Task: estimate the r²SCAN with spin–orbit coupling result for MgHg$_2$S$_3$ (Imm2) (remark: The undoped crystal's own electrons and holes change the coefficient by 10 μV/K or more up to 10¹⁸ per cm³ at 900 K, and the second set's often at heavier doping and lower temperature too. Those values hang on the gap, and on giving electrons and holes the same relaxation time. r2SCAN usually makes a gap too narrow. HSE06 gives these bands a gap of 1.53 eV).
Answer: undoped conductivity over relaxation time (a, 600 K) 0.00055 ×10¹⁸ per Ω m s, undoped conductivity over relaxation time (a, 900 K) 0.023 ×10¹⁸ per Ω m s, undoped conductivity over relaxation time (b, 600 K) 0.00038 ×10¹⁸ per Ω m s, undoped conductivity over relaxation time (b, 900 K) 0.016 ×10¹⁸ per Ω m s, undoped conductivity over relaxation time (c, 600 K) 0.00040 ×10¹⁸ per Ω m s and undoped conductivity over relaxation time (c, 900 K) 0.017 ×10¹⁸ per Ω m s

Task: estimate the r²SCAN+rVV10 result for Cu3TaTe2Se2 (Cmm2) (at 600 K).
Answer: frequency below which heat is carried in 100 nm grains (50%) 38 cm-1 and frequency below which heat is carried in 100 nm grains (90%) 64 cm-1

Q: What does r2SCAN meta-GGA give for Sm$_4$O$_4$Se$_3$ (Amm2) (for T = 600 K)?
A: The median speed (heat carriers along the best direction) is 1.6 km/s and the median lifetime (heat carriers along the best direction) is 3.3 ps.

Q: What does r2SCAN meta-GGA give for ZnCr$_5$S$_8$ (I$\bar{4}$m2)?
A: The nearest neighbours (Zn–S) is 2.34 Å and the nearest neighbours (Cr–S) is 2.35 Å.

Q: What does r2SCAN meta-GGA give for AgHgAsS3 (Cc) (remark: without LO-TO splitting)?
A: The highest zone-center phonon is 368 cm-1.

Q: What does r²SCAN+U give for Ba$_2$CoB$_6$O$_{12}$ (R$\bar{3}$)?
A: The mean phonon frequency (Ba) is 101 cm-1, the mean phonon frequency (Co) is 193 cm-1, the mean phonon frequency (B) is 908 cm-1 and the mean phonon frequency (O) is 522 cm-1.

Task: estimate the HSE06 hybrid DFT result for positive charge carriers (holes) in NdBi$_2$O$_4$I (P4/mmm).
Answer: Seebeck coefficient at 300 K (doping 1e+18 per cm³) 606 μV/K, Seebeck coefficient at 300 K (doping 1e+19 per cm³) 407 μV/K, Seebeck coefficient at 300 K (doping 1e+20 per cm³) 211 μV/K and Seebeck coefficient at 300 K (doping 1e+21 per cm³) 55 μV/K

Task: estimate the r2SCAN meta-GGA result for perovskite CaSnO$_3$.
Answer: rms displacement along one axis (O, 0 K) 5.7 pm, rms displacement along one axis (O, 300 K) 8.1 pm, rms displacement along one axis (Ca, 0 K) 4.8 pm, rms displacement along one axis (Ca, 300 K) 8.0 pm, rms displacement along one axis (Sn, 0 K) 2.9 pm and rms displacement along one axis (Sn, 300 K) 5.3 pm